Q: What does derived from HSE06, and from the study of doping limits (r2SCAN, against HSE06's band edges) give for orthorhombic AgMg2InS4 (Pmn21, No. 31)?
A: The energy difference between the n-type and p-type doping limits is 1.28 eV.